Calculated properties

r2SCAN+SOC predicts that Au2CuSc3 (101) (P4/mmm) (slab thickness = 6.3 Å) has a density of states within about 0.2 eV of the Fermi level of 0.753 states/eV per atom.